{"formula": "product complex for the gas-phase ligand-exchange reaction ReF6 + AlH(CH3)2 → ReHF5 + Al(CH3)2F", "case": "in the doublet electronic state", "xc": "ωB97X-D3(BJ)", "Re–F separation for the bond that undergoes scission in the reaction [Å]": 2.08, "Mayer bond order (MBO) of the Re–F bond cleaved during the reaction": 0.47, "Al–H separation for the bond that undergoes scission in the reaction [Å]": 3.75, "Mayer bond order (MBO) of the Al–H bond cleaved during the reaction": 0.00, "rhenium–hydrogen distance for the bond that the reaction forms [Å]": 1.61, "Mayer bond order for the rhenium–hydrogen bond established in the course of the reaction": 0.94}